First-principles data

Task: estimate the PBE result for LiAg2Cd (P4/mmm).
Answer: electronic DOS in a window of about ±0.2 eV centered on the Fermi energy 0.306 states/eV per atom and average Fermi velocity 10.28 10⁵ m/s

Task: estimate the LAK result for monoclinic GaAlInP2As (Cm, #8) (remark: doubtful: it includes the strain energy of another functional's geometry).
Answer: energy of mixing ΔE_mix (reference states: GaAl2P2As and GaIn2P2As, both in space group Cm) 17.82 meV per atom

Q: What does LDA give for TiMoN2 (P-6m2)?
A: The electronic DOS in a window of about ±0.4 eV centered on the Fermi energy is 0.338 states/eV per atom.

Task: estimate the r²SCAN+rVV10 result for monoclinic HfCoNiSi2 (010) (C2/m, #12) (7.4 Å film) (remark: doubtful: it includes the strain energy of another functional's geometry).
Answer: γ_surf 2.84 J/m2